First-principles data

## trigonal Ti2HfSiC4 (space group P3m1)
r2SCAN meta-GGA results
formation energy: -0.34 eV atom⁻¹

## tetragonal Sn2InCo9 (space group P4/mmm)
PET-OMat-S (machine-learned potential) results
formation energy: 0.16 eV atom⁻¹

## MgSi12, two-dimensional (2D) nanosheet
PET-OMat-S (machine-learned potential) results
formation energy: 0.55 eV atom⁻¹

## orthorhombic CuAg3Se2 (space group Ibam)
DFT (PBEsol) results
remark: doubtful: it relaxed to a cell whose proportions differ from the given one's by over 8%
formation energy: -0.02 eV atom⁻¹

## Sc2Ir (space group I4/mcm)
PET-OMAD-S (machine-learned potential) results
formation energy: -0.77 eV atom⁻¹

## Rb2CuBr7 (space group I4/mmm)
DFT-LDA results
remark: doubtful: it includes the strain energy of another functional's geometry
formation energy: -1.08 eV atom⁻¹

## PbZrS3 (space group Pm-3m)
RPA@r2SCAN results
formation energy: -1.13 eV atom⁻¹

## Pd3In4 (space group C2/m)
SevenNet-0 (machine-learned potential) results
formation energy: -0.42 eV atom⁻¹

## Cr3Al4In4 (space group Cm)
DFT (PBEsol) results
remark: not the ground state
formation energy: 0.22 eV atom⁻¹

## trigonal Cu2ThP2 (space group P-3m1)
MACE-MPA-0 (machine-learned potential) results
formation energy: -0.77 eV atom⁻¹

## tetragonal Ni2RhW (space group I4/mmm)
DFT-LDA results
remark: doubtful: it includes the strain energy of another functional's geometry
formation energy: -0.13 eV atom⁻¹

## monoclinic AuSb3O6 (space group P2/m)
r2SCAN meta-GGA results
formation energy: -0.97 eV atom⁻¹

## monoclinic Pb2ZnMgP4O16 (space group C2/m)
WC results
remark: doubtful: it includes the strain energy of another functional's geometry
formation energy: -1.82 eV atom⁻¹

## triclinic C16H12N8S2 (space group P-1)
r2SCAN+D3(BJ) results
formation energy: 0.05 eV atom⁻¹

## Tl2TeCl4Br2 (space group I4/mmm)
PET-OMat-S (machine-learned potential) results
formation energy: -0.93 eV atom⁻¹

## Heusler SnPd2Mn
AM05 results
remark: doubtful: it includes the strain energy of another functional's geometry
formation energy: -0.35 eV atom⁻¹

## tetragonal Rh8Fe2TiZrMg4 (space group I4/mmm)
r2SCAN meta-GGA results
remark: doubtful: it includes the strain energy of another functional's geometry
formation energy: -0.63 eV atom⁻¹

## rhombohedral Mo2CrC2 (space group R-3m)
r2SCAN+rVV10 results
formation energy: -0.04 eV atom⁻¹

## TiSiO4 (space group Cmmm)
HSE06 hybrid DFT results
formation energy: -2.91 eV atom⁻¹

## Fe5Co6Pb (space group Immm)
r2SCAN meta-GGA results
formation energy: -0.04 eV atom⁻¹

## Sn5Hg2Se3Te4 (space group Imm2)
WC results
remark: doubtful: it includes the strain energy of another functional's geometry
formation energy: -0.29 eV atom⁻¹

## Pb2TcO4 (space group I4/mmm)
DFT (PBEsol) results
formation energy: -1.26 eV atom⁻¹

## Pd6Te (space group R-3m)
mBEEF results
formation energy: -0.21 eV atom⁻¹

## BaPdSb2 (space group Cmcm)
DFT (PBEsol) results
formation energy: -0.84 eV atom⁻¹